hexagonal Al2B (P63/mmc) | rev-vdW-DF2 | atomic volume: 15.5 Å^3/atom